Calculated properties

With LAK on r²SCAN geometries, we obtain for an O atom (neighbours Ga at 1.81 Å (which has 4 O), Ga at 1.82 Å (3 O), In at 2.20 Å (6 O); 2.49 Å from the defect) at an O vacancy (charge +1; the missing O was bonded to 1 In and 2 Ga; nearest metals Ga at 1.8 Å, Ga at 1.9 Å, In at 2.7 Å, Zn at 3.4 Å and In at 3.5 Å) in amorphous In-Ga-Zn oxide (In:Ga:Zn = 1:3:2) (remark: a learned potential made the glass; this form is never the stable one in HSE06) a local s spin magnetization inside the PAW sphere of 0.005 electrons and an atomic p spin population (PAW sphere) of 0.058 electrons.
With rev-vdW-DF2, we obtain for CH3I adsorbed on Al-terminated Al3Ta(110) a change in zero-point energy upon adsorption of 0.01 eV, a q_ads (Bader) of -0.04 e, an adsorption-induced work function change at a coverage of one adsorbate per 1.4 nm² of -0.42 eV and a harmonic ν_max of the adsorbate of 3108 cm^-1.
With transition-state theory on r²SCAN+rVV10, we obtain for the reaction [C2F3O2]* + MoO2Cl2 → Cl* + [C2F3O2]MoO2Cl at a full inhibitor layer of CF3COOH (bound by CF3COOH + NH2* → C2O2F3* + NH3; 3.4 per nm²) on a-Si3N4 slab terminated by NH2 (4.3 nm⁻²) and NH (4.3 nm⁻²) (in-plane cell area 1.16 nm², pressure of the gas 10 Pa) (remark: not checked against measurements; its edge-sharing tetrahedra may be unusually reactive; one patch of a glass that a learned potential made; the slab has a lower form; with estimated vibrations) a common logarithm of the net per-site reaction rate in s⁻¹ at 250 °C, competition from other reactions ignored of -13.5, a common logarithm of the net per-site reaction rate in s⁻¹ at 400 °C, competition from other reactions ignored of -10.7 and a common logarithm of the net per-site reaction rate in s⁻¹ at 550 °C, competition from other reactions ignored of -8.8.
Calculations on rhombohedral Zr3O (No. 167) (r2SCAN lattice parameters and atomic positions) with GGA-PBEsol yield a mean Fermi velocity vF of 2.85 ×10⁵ m/s.